180° domain wall on the (101̄0) plane in wurtzite Al₀.₅₈₃In₀.₄₁₇N, zigzag inversion domain boundary (IDB*), single random configuration of 216 sites
functional: LDA on r2SCAN+rVV10 geometries
remark: not checked against measurements; the path didn't fully converge
mean barrier for the wall to move one step, held flat: 516 mJ/m²

180° domain wall on the (101̄0) plane in wurtzite Al₀.₈₃₃Mg₀.₀₈₃Zr₀.₀₈₃N, zigzag inversion domain boundary (IDB*), single random configuration of 216 sites
functional: r2SCAN+rVV10
remark: not checked against measurements; the path didn't fully converge
mean barrier for the wall to move one step, held flat: 354 mJ/m²

the 180° domain wall on (100) in tetragonal Pb0.667Sr0.333TiO3, one random arrangement of 180 sites
functional: LDA on r2SCAN+rVV10 geometries
remark: not checked against measurements; its three steps pass no Sr; may not be converged with the cell's length
mean barrier for the wall to move one step, held flat: 31 mJ/m²

180° domain wall on the (101̄0) plane in wurtzite Ga₀.₇₅₀Sc₀.₂₅₀N, zigzag inversion domain boundary (IDB*), single random configuration of 216 sites
functional: r2SCAN+rVV10
remark: not checked against measurements; the path didn't fully converge
mean barrier for the wall to move one step, held flat: 386 mJ/m²